DFT results

formula & symmetry & system & expt. & functional & remark & result \\
\hline
Al2Ti3S6Cl6 & P-31m, no. 162 & - & - & an independent-particle absorption spectrum (r²SCAN+D4, shifted to HSE06's gap) & by direct transitions alone, 0.38 eV above the indirect gap & photon energy at which absorption reaches 1 per μm 1.21 eV \\
Li6Tl2Si & Cmmm, no. 65 & - & - & r²SCAN & - & energy of formation -0.2 eV per atom \\
YbNiPH & P4/nmm & - & - & phonons alone in PBEsol, at 300 K & - & mean free path of electrons at 300 K 6.2 nm \\
BaCaSn & Pnma & gap: own, wavelength: 589, thickness: 500 & - & r²SCAN+rVV10 with independent particles and r²SCAN+rVV10's gap & - & electronic permittivity by independent particles 15.27 \\
ZrOSe & Pnma, no. 62 & - & - & r²SCAN & - & density 5.58 g/cm³; energy above competing phases 40 meV/atom; cohesive energy 6.31 eV/atom \\
NaPbSeBr & P4/nmm, no. 129 & - & - & optB86b-vdW & - & energy of formation -1.1 eV per atom \\
Ta4WTe2 & I4/mmm & - & - & r²SCAN+rVV10 & - & density 13.39 g/cm³; energy above competing phases 51 meV/atom; cohesive energy 6.87 eV/atom; states at Fermi level 0.52 per eV per atom \\
ErPt2B2C & I4/mmm, no. 139 & - & - & r²SCAN & - & shear modulus 87 GPa; Young's modulus 232 GPa \\
ordered K0.5Na0.5BO2 & R3, no. 146 & - & - & r²SCAN & - & density 2.43 g/cm³; energy above competing phases 26 meV/atom; cohesive energy 5.63 eV/atom \\
CsBa(CO3)F & P-6m2, no. 187 & - & - & r²SCAN & - & energy of formation -2.6 eV per atom \\
ScOI & Pmmn, no. 59 & - & - & r²SCAN+D4 & - & density 4.48 g/cm³; energy above competing phases 23 meV/atom \\
NiTl & P6/mmm & - & - & r²SCAN+rVV10 & - & energy of formation 0.1 eV per atom \\
TiV4B4P3 & Amm2, no. 38 & - & - & r²SCAN+rVV10 & - & net moment 0.0 μB per atom \\
TlBiSF2 & P3m1, no. 156 & - & - & r²SCAN+rVV10 & - & density 7.44 g/cm³; energy above competing phases 62 meV/atom; cohesive energy 3.55 eV/atom \\
TaPdAu & Pnma, no. 62 & - & - & r²SCAN & - & volume 16 Å³ per atom \\
HgSCN & C2/m, no. 12 & - & - & r²SCAN & - & electronic permittivity 4.72 \\
CsBa2Br4Cl & I4/mcm, no. 140 & - & - & r²SCAN+rVV10 & - & calculated band gap 4.7 eV \\
CaYIr4 & F-43m, no. 216 & - & - & r²SCAN & - & net moment 0.0 μB per atom \\
NaTaKr2Cl6 & Fm-3m, no. 225 & - & - & r²SCAN+rVV10 & - & bulk modulus 16 GPa \\
ThSbAs & I4/mmm & - & - & r²SCAN+rVV10 & - & energy of formation -1.1 eV per atom \\
TeBr2 & Cmcm, no. 63 & - & - & r²SCAN+D4 & - & energy of formation -0.2 eV per atom \\
ordered Rb0.5K0.5Sn2 & F-43m, no. 216 & compare: mixture & - & LDA & - & volume in LDA 29.62 Å³ per atom; formation energy in LDA -0.239 eV per atom \\
Cs2UO4 & I4/mmm, no. 139 & - & formation enthalpy = -458.9 kcal/mol & r²SCAN+rVV10 & - & energy of formation -2.9 eV per atom \\
Sr3Ga2N4 & C2/c, no. 15 & - & - & r²SCAN & - & volume 16 Å³ per atom \\
KNaLuF5 & P-1, no. 2 & - & - & r²SCAN+rVV10 & - & lowest optical vibration at Γ 62 cm⁻¹; highest vibration at Γ, with the longitudinal shift 488 cm⁻¹ \\
KCu2S2 & I4/mmm, no. 139 & - & - & r²SCAN, for the best-conducting or the mean polarisation & - & energy of the lowest plasmon for the best-conducting or the mean polarisation 1.38 eV \\
CaPb2Cl6 & P-62m, no. 189 & - & - & r²SCAN & - & electronic permittivity 4.64 \\
TaH & P3121, no. 152 & - & - & GGA-PBEsol & - & energy of formation -0.2 eV per atom \\
TlCdF3 fluoroperovskite & Pm-3m, no. 221 & - & - & a calculation of effective masses (r²SCAN on HSE06's structure, without spin-orbit coupling) & - & mean hole mass 1.11 mₑ; density-of-states mass of the electrons 1.34 mₑ; electron mass in the lightest direction 0.62 mₑ; electron mass in the heaviest direction 0.62 mₑ; electrons' distance to the next band at their edge 3.61 eV; density-of-states mass of the holes 7.04 mₑ \\
ordered CaMn2As1.5P0.5 & C2/m, no. 12 & - & - & HSE06 & - & calculated band gap 0.9 eV \\
K2Be2TeS4 & C2/m, no. 12 & - & - & r²SCAN+rVV10 & - & energy of formation -1.0 eV per atom \\
Li2MgGeO4 & P2/c, no. 13 & - & - & r²SCAN, of the electrons alone, at long wavelengths & - & refractive index 1.811; birefringence 0.052 \\